Within r²SCAN, In substituting for Al (next to 4 Sb) in GaAl2PSb2 (P3m1) (1 in 18) is found to have an a of 4.219 Å, a lattice parameter c of 10.33 Å, a ⟨d⟩ from the doped site to its 4 NNs of 2.753 Å and a ΔV_atom/V_atom of 0.733 %.